Calculated properties

| Formula | System | Theory | Remark | Segregation energy from an interstitial site in bulk W (negative if bound) (most stable site) [eV] |
|---|---|---|---|---|
| C at the Σ17 (530)[001] symmetric tilt grain boundary in bcc W | one solute atom per 0.88 nm² | DFT-PBEsol | the same calculation in r2SCAN missed its lab check | -2.73 |